amorphous InGaZnO4 with a low mass density of 5.53 g cm⁻³, O atom (bonded to 2 Ga and 1 Zn at 1.86 to 1.90 Å), quenched sample no. 6, free of defects by r²SCAN with semicore states (remark: such values missed their lab check; a learned potential made the glass) => quadrupole coupling C_Q of ¹⁷O 4.77 MHz